Computed values

Calculations on CH3/I-functionalized Si(111) (CH3:I = 2:1, ε = +1.5%) with HSE06 hybrid DFT yield an ionisation potential Ip of 4.89 eV and an electron affinity energy of 3.87 eV.
Calculations on F/Si(111) at +2% strain with HSE06 hybrid DFT yield an ionisation potential Ip of 6.93 eV and an electron affinity energy of 5.94 eV.
With HSE06 hybrid DFT, we obtain for diamond (111) with mixed Cl/F/H termination (1/3 ML each) under +1% strain an ionisation potential Ip of 6.76 eV and an electron affinity energy of 1.51 eV.